Calculated properties

r2SCAN+SOC run on In8N5P3 (space group Pm), Pb substituting for In (site 5 of 8), 1 in 16 finished: density of states within about 0.4 eV of the Fermi level = 0.110 states/eV per atom
mTASK run on Ta2CrFe (space group Fm-3m) finished: density of states within about 0.4 eV of the Fermi level = 0.334 states/eV per atom
HISS run on monoclinic ordered RhGe0.75Si0.25 (space group Pm, no. 6) finished: density of states within about 0.4 eV of the Fermi level = 0.313 states/eV per atom
vdW-DF2 run on V5RuGa2 (space group P-4m2) finished: density of states within about 0.4 eV of the Fermi level = 1.157 states/eV per atom
HSE06 hybrid DFT run on ZrCu2Zn (space group Fm-3m), neutral Cu vacancy, 32-atom cell finished: density of states within about 0.4 eV of the Fermi level = 0.341 states/eV per atom
OFR2 run on orthorhombic RuNiAl12 (space group Amm2, no. 38), neutral ruthenium self-interstitial (Ru_i), 28-atom cell finished: density of states within about 0.4 eV of the Fermi level = 0.380 states/eV per atom
GGA-PBEsol run on trigonal IrPt4Ni7 (space group P-3m1, no. 164), palladium substitutional on nickel (Pd_Ni) (site 1 of 4), 3.57% Pd finished: density of states within about 0.4 eV of the Fermi level = 1.464 states/eV per atom, spin polarisation near the Fermi level = -42.33 %, net spin moment of the cell = 19.82 μB, largest spin moment on one atom = 0.803 μB
r2SCAN meta-GGA run on β-tungsten finished: density of states within about 0.4 eV of the Fermi level = 0.374 states/eV per atom
DFT-LDA run on Ru5Rh2Al7 (space group P2/m), Sn substituting for Al (site 3 of 4), 1 in 14 finished: density of states within about 0.4 eV of the Fermi level = 0.582 states/eV per atom
HISS run on orthorhombic ScTeSe (space group Cmcm, no. 63), phosphorus substitutional on tellurium (P_Te), 25% P finished: density of states within about 0.4 eV of the Fermi level = 0.084 states/eV per atom
r2SCAN+rVV10 run on hexagonal ordered Sn0.5Ge0.25Si0.25 (space group P-6m2, no. 187), neutral tin vacancy (V_Sn) (next to 3 Ge and 1 Sn), 32-atom cell finished: density of states within about 0.4 eV of the Fermi level = 0.170 states/eV per atom
rev-vdW-DF2 run on YRh2Pt (space group C2/m), neutral Pt vacancy (site 2 of 2), 36-atom cell finished: density of states within about 0.4 eV of the Fermi level = 0.761 states/eV per atom
BEEF-vdW run on monoclinic TaRu6Al5 (space group C2/m, no. 12) finished: density of states within about 0.4 eV of the Fermi level = 0.655 states/eV per atom
r2SCAN meta-GGA run on Zr4SnSe5Te5 (space group P3m1), As substituting for Te (site 5 of 5), 1 in 15 finished: density of states within about 0.4 eV of the Fermi level = 0.226 states/eV per atom
vdW-DF-cx run on monoclinic CrWN2 (space group Cm, no. 8), molybdenum substitutional on chromium (Mo_Cr), 1 in 8 finished: density of states within about 0.4 eV of the Fermi level = 0.484 states/eV per atom, spin polarisation near the Fermi level = 4.41 %, net spin moment of the cell = 1.714 μB, largest spin moment on one atom = 2.421 μB
vdW-DF3-opt2 run on rock-salt niobium(IV) carbide, silicon substitutional on niobium (Si_Nb), 1 in 16 finished: density of states within about 0.4 eV of the Fermi level = 0.392 states/eV per atom
HSE06 hybrid DFT run on tetragonal YRuSi (space group P4/nmm, no. 129), neutral silicon vacancy (V_Si), 24-atom cell finished: density of states within about 0.4 eV of the Fermi level = 0.546 states/eV per atom
HSE06 hybrid DFT run on L12 Fe3Ge, rhenium substitutional on iron (Re_Fe), 4.17% Re finished: density of states within about 0.4 eV of the Fermi level = 0.340 states/eV per atom, spin polarisation near the Fermi level = -15.04 %, net spin moment of the cell = 65.55 μB, largest spin moment on one atom = 3.047 μB
r2SCAN+SOC run on tetragonal Ti8RuIr15Al8 (space group I-4m2, no. 119) finished: density of states within about 0.4 eV of the Fermi level = 0.262 states/eV per atom
HSE06 hybrid DFT run on monoclinic ordered Sn0.375Ge0.5625Si0.0625 (space group Cm, no. 8), neutral tin vacancy (V_Sn) (site 1 of 6), 32-atom cell finished: density of states within about 0.4 eV of the Fermi level = 0.163 states/eV per atom
GGA-PBEsol run on cubic iron monoaluminide (space group Pm-3m, no. 221), iridium substitutional on iron (Ir_Fe), 1 in 16 finished: density of states within about 0.4 eV of the Fermi level = 1.086 states/eV per atom, spin polarisation near the Fermi level = -56.01 %, net spin moment of the cell = 9.745 μB, largest spin moment on one atom = 0.881 μB
HISS run on Sc6GeAs2Te3 (space group P-1) finished: density of states within about 0.4 eV of the Fermi level = 0.300 states/eV per atom
GGA-PBEsol run on orthorhombic Sc6InGa5 (space group Immm, no. 71), neutral antisite scandium on the gallium sublattice (Sc_Ga) (site 1 of 3), 24-atom cell finished: density of states within about 0.4 eV of the Fermi level = 0.770 states/eV per atom
HSE06 hybrid DFT run on tetragonal Fe7Co5Pd2 (space group P4/mmm, no. 123), zinc substitutional on iron (Zn_Fe) (site 3 of 4), 14.3% Zn finished: density of states within about 0.4 eV of the Fermi level = 0.262 states/eV per atom, spin polarisation near the Fermi level = -11.19 %, net spin moment of the cell = 28.99 μB, largest spin moment on one atom = 3.553 μB
r2SCAN meta-GGA run on monoclinic Pt8PdAl2 (space group C2/m, no. 12) finished: density of states within about 0.4 eV of the Fermi level = 0.665 states/eV per atom
r2SCAN+SOC run on orthorhombic La2Pd4GeAs3 (space group C222, no. 21) finished: density of states within about 0.4 eV of the Fermi level = 0.410 states/eV per atom
r2SCAN meta-GGA run on RuCo3Si8 (space group Fmmm), neutral Ru-on-Si antisite, 24-atom cell finished: density of states within about 0.4 eV of the Fermi level = 0.400 states/eV per atom
GGA-PBEsol run on tetragonal Nb4W5 (space group I4/mmm, no. 139) finished: density of states within about 0.4 eV of the Fermi level = 0.611 states/eV per atom
r2SCAN meta-GGA run on rhombohedral SrPdZnGa (space group R3m, no. 160) finished: density of states within about 0.4 eV of the Fermi level = 0.428 states/eV per atom
GGA-PBEsol run on tetragonal BaMg2AgGa (space group I4mm, no. 107), neutral barium vacancy (V_Ba), 25-atom cell finished: density of states within about 0.4 eV of the Fermi level = 0.676 states/eV per atom
r2SCAN meta-GGA run on triclinic Zr3TaSi4C8 (space group P1, no. 1) finished: density of states within about 0.4 eV of the Fermi level = 0.183 states/eV per atom, energy of mixing from TaSiC2 and ZrSiC2 in the Cm structure = -8.631 meV/atom
r2SCAN+SOC run on trigonal La3Cu8Zn (space group P3m1, no. 156), neutral lanthanum vacancy (V_La) (next to 12 Cu, 1 La and 3 Zn), 36-atom cell finished: density of states within about 0.4 eV of the Fermi level = 0.529 states/eV per atom